Calculated properties

| compound | space group | theory | result |
|---|---|---|---|
| Ti4Cu | I4/m | AM05 | DOS within ~0.2 eV of EF 1.564 states/eV per atom |
| tetragonal TiMoRh3Co3 | P-4m2 | PBEsol | DOS within ~0.2 eV of EF 0.787 states/eV per atom; Hill-averaged shear modulus GH 148.9 GPa; aggregate Young's modulus Y (VRH) 377.1 GPa; C11 411.9 GPa; C12 204.4 GPa; C13 194.5 GPa |